DFT results

Compound	Space group	System	Functional	Remark	Result
layered hexagonal (held flat) AlN with In on 50% of the cation sites	-	stress-free, one quasi-random Al24In24N48 cell	PBEsol	the same calculation in HSE06 missed its lab check	calculated band gap (counting any defect levels) 1.01 eV
Si(001)-2×1 with adsorbed H on all spectator sites	-	band of the umbrella of GeH3 bonded to Ge (one mode per cell) at the reacting site after the step GeH4(g) → GeH3* + H* (at the two atoms of one dimer (bare Si and bare Ge)), cell area 2.4 nm²	PBEsol	the product may have lower forms	harmonic wavenumber 733 cm-1
gaseous i-Si4H10	-	name: isotetrasilane	binary-encounter-Bethe (BEB) theory on Hartree-Fock orbitals with an ωB97M-V threshold	not checked against measurements	peak total electron-impact ionization cross section 17.1 Å²; electron energy at the peak of the ionization cross section 58 eV
D022-TiGa3	I4/mmm	r2SCAN structure	r²SCAN + Boltzmann transport with a constant mean free path	this method missed its lab check; a component's sign depends on the scattering that is assumed	ordinary weak-field Hall coefficient at 295 K (negative if electron-like) (field along a) 2.04 ×10⁻¹⁰ m³/C; ordinary weak-field Hall coefficient at 295 K (negative if electron-like) (field along c) 2.58 ×10⁻¹⁰ m³/C; ordinary weak-field Hall coefficient at 295 K (negative if electron-like) (averaged over directions) 2.22 ×10⁻¹⁰ m³/C
Al-doped, O-deficient tetragonal HfO2 (P42/nmc) with Al on 6.25% of cation sites and compensating vacancies on 1.56% of O sites	-	lattice-matched to the polar phase's (111) plane under +1% biaxial strain, own minimum-energy orientation, cation disorder from a single Hf30Al2O63 SQS	r²SCAN+rVV10	the tetragonal cell is distorted, and is tetragonal only on average	volume per cation site 33.32 Å³; mean in-plane stress (positive if tensile) 3.4 GPa
amorphous InGaZnO_x (In/Ga/Zn molar ratio 3/1/2)	-	O atom (bonded to 4 In; 2.35 Å from the defect) at interstitial H (charge -1; as H on metal; nearest metals In at 1.8 Å, In at 2.0 Å, In at 2.8 Å, In at 3.0 Å and In at 3.4 Å)	HSE06 on r²SCAN geometries	such values missed their lab check; a learned potential made the glass; usually not the lowest form at this charge; includes a lasting rearrangement of the glass	quadrupole coupling C_Q of ¹⁷O 0.19 MHz
non-crystalline Si3N4 with 4.3 surface NH2 and 4.3 surface NH per square nanometer	-	MoF6 adsorbed on a full inhibitor layer of acetic acid (bound by AcOH + NH2* → C2H3O2* + NH3; 4.3 per nm²), 1.16 nm² supercell	r²SCAN+rVV10	one patch of a glass that a learned potential made; the slab has a lower form	shortest distance from the molecule's F to the surface's H 2.30 Å; height of the precursor's Mo above the undisturbed layer's top heavy atom 0.3 Å; net Bader charge of the adsorbed molecule -0.32 e
amorphous HfO2 with 6.7×10¹⁴ OH/cm²	-	reaction O-H* + Ru(EtCp)2 → O-Ru(EtCp)* + EtCpH (Ru(EtCp)2 = bis(ethylcyclopentadienyl)ruthenium), cell footprint 1.19 nm², gas pressure set to 10 Pa	transition-state theory on HSE06-D3(BJ)//r²SCAN+rVV10	r2SCAN+rVV10 missed its lab check on sticking probabilities; crowded by its periodic images; one patch of a glass that a learned potential made	Arrhenius activation energy of the reaction from the adsorbed state (250 °C) 2.32 eV; log10 of the rate constant of the reaction from the adsorbed state in s⁻¹ (250 °C) -10.5
reaction 3 Rh(CH2CHCH2)(CO)2(g) + 4/3 Si3H8(g) → Rh3Si4(s) + 3 CH3CHCH2(g) + 6 CO(g) + 23/6 H2(g)	-	-	rev-vdW-DF2	this method missed its lab check, putting depositions too far uphill	electronic reaction energy -3.88 eV; reaction free energy with each gas at 1 bar (200 °C) -8.98 eV; reaction free energy with each gas at 1 bar (300 °C) -9.99 eV; reaction free energy with each gas at 1 bar (400 °C) -10.98 eV
isolated neutral Mg–Br diatomic system	-	most stable electronic state found, E = 0 for the dissociated atoms	scalar-relativistic LDA	not checked against measurements	interaction energy (1.2 Å apart) 34.53 eV; interaction energy (1.3 Å apart) 23.16 eV; interaction energy (1.4 Å apart) 14.88 eV; interaction energy (1.5 Å apart) 8.907 eV; interaction energy (1.6 Å apart) 4.682 eV; interaction energy (1.8 Å apart) -0.225 eV
gaseous Ni(CO)2(CNMe)⁻	-	doublet, anion of: dicarbonyl(methyl isocyanide)nickel	ωB97X-D3(BJ)	-	shortest Ni-C distance (center to ligand) 1.760 Å; longest Ni-C distance (center to ligand) 1.812 Å; smallest C-Ni-C angle 120 degrees; largest C-Ni-C angle 121 degrees
the gas-phase reaction Zr(MeCp)2Me(OMe) + NH3 → Zr(MeCp)2(NH2)(OMe) + CH4	-	-	ωB97M(2)//PBE0-D3(BJ)	not checked against measurements	reaction enthalpy at 298 K -89.8 kJ/mol
amorphous InGaZnO_x (In/Ga/Zn molar ratio 4/1/1)	-	O atom (bonded to 1 In and 3 Zn; 2.74 Å from the defect) at an O vacancy (charge +2; the missing O was bonded to 1 In, 1 Ga and 2 Zn; nearest metals In at 2.3 Å, Zn at 2.4 Å, Zn at 2.5 Å, Ga at 3.1 Å and Zn at 3.2 Å)	r²SCAN	such values missed their lab check; a learned potential made the glass; includes a lasting rearrangement of the glass	quadrupole coupling C_Q of ¹⁷O 2.31 MHz; field-gradient asymmetry η 0.76
Ti3B4	Immm	-	optB88-vdW//rev-vdW-DF2	not checked against measurements	energy of formation -0.93 eV per atom
beta-Ga2O3	-	diffusion of interstitial Al, path: the lowest for long-range travel along one line, charge +3	r²SCAN	not checked against measurements	migration barrier 0.75 eV
the gas-phase dissociative electron attachment e⁻ + AlCl(OSiMe3) → AlCl⁻ + OSiMe3	-	-	CCSD(T)//ωB97X-D3(BJ)	not checked against measurements	thermochemical threshold energy at 0 K 3.60 eV
a shorted capacitor of polar (Pca21) Hf0.5Zr0.5O2 (001) between Ti-ended TiN(111) electrodes	-	8 cation planes thick, ordered alloy, rock-salt TiN strained to fit the film, abrupt single-domain model, polarization counted from cubic fluorite, with 1 O added for each outermost cation at its top interface	LDA on r²SCAN+rVV10 geometries	not checked against measurements; a band edge is near the Fermi level in r2SCAN+rVV10, so carriers may spill into the film	difference between the polarities in the two interfaces' mean electron barrier (polarized up minus down) -0.32 eV
gaseous HSO2	-	name: hydridodioxosulfur	PBE0-D3(BJ)//ωB97X-D3(BJ)	not checked against measurements	vertical ionization energy 10.76 eV; adiabatic ionization energy (the cation is rearranged) 8.11 eV; vertical electron affinity 1.86 eV; anion vertical detachment energy 2.71 eV
ordered Hf0.5Zr0.5O2	Pc	complex formed by an O vacancy and H at an interstitial site, polar orthorhombic phase, Hf and Zr in alternate (001) planes, charge -1, on the O site with 2 Hf at 2.13 to 2.25 Å and 2 Zr at 2.13 to 2.26 Å, atom: Hf with 1 H at 1.98 Å and 6 O at 2.06 to 2.23 Å, 2.0 Å from the defect	r²SCAN ΔSCF	such values missed their lab check, which had only other elements; the frozen core may make Hf's shifts 10 to 20% too large	core-level Hf 4f binding-energy shift (relative to the perfect crystal) -0.69 eV; initial-state part of the Hf 4f shift (relative to the perfect crystal) -0.36 eV; final-state (screening) part of the Hf 4f shift (relative to the perfect crystal) -0.33 eV
bixbyite In2O3	Ia-3	interstitial N, in the growth that favours it most, with chemical potentials relative to the elements of -1.03 eV for N	r²SCAN with HSE06 band edges	a lower state may be missing; not checked against measurements	formation energy with Fermi level at valence band top (charge +2) 1.51 eV; formation energy with Fermi level at valence band top (charge +1) 3.32 eV; formation energy with Fermi level at valence band top (charge 0) 5.53 eV; formation energy with Fermi level at valence band top (charge -1) 8.53 eV; formation energy with Fermi level in mid gap 4.12 eV
isolated neutral Rh–Ag diatomic system	-	most stable electronic state found, E = 0 for the dissociated atoms	scalar-relativistic CCSD(T)	not checked against measurements	interaction energy (1 Å apart) 215.3 eV; interaction energy (1.1 Å apart) 138.8 eV; interaction energy (1.2 Å apart) 90.15 eV; interaction energy (1.3 Å apart) 58.49 eV; interaction energy (1.4 Å apart) 37.04 eV; interaction energy (1.5 Å apart) 23.44 eV
Al-terminated fluorite AuAl2(111) with a flat, clean surface	-	termination whose next layer down is (Au) at a depth of 0.87 Å, minimal surface unit cell	PBEsol + Boltzmann transport	the same calculation in r2SCAN missed its lab check on pure metals	diffuseness 1 - p of electron scattering (share of drift momentum lost, 0 if specular) 0.569; added resistivity times thickness per surface of a thick film 11.46 μΩ cm nm; diffuseness 1 - p of electron scattering (share of drift momentum lost, 0 if specular) (before relaxation) 0.599; added resistivity times thickness per surface of a thick film (if it were fully diffuse) 20.12 μΩ cm nm
isolated neutral V–Ru diatomic system	-	b = 0 trajectory on the lowest electronic state found, as a function of relative translational energy	scalar-relativistic Hartree-Fock	not checked against measurements	distance of closest approach (at 10 eV) 1.485 Å; distance of closest approach (at 30 eV) 1.247 Å; distance of closest approach (at 100 eV) 1.005 Å; distance of closest approach (at 300 eV) 0.799 Å; distance of closest approach (at 1000 eV) 0.593 Å; distance of closest approach (at 3000 eV) 0.4092 Å
B_Co defect 0.2 Å beneath the Al/Co-terminated (110) surface of CoAl	-	-	RPBE on rescaled rev-vdW-DF2 geometries	the same calculation in rev-vdW-DF2 missed its lab check on pure metals	substitution energy (B taken from gaseous BH3 minus 3/2 H2, Co returned to ferromagnetic solid Co) 0.77 eV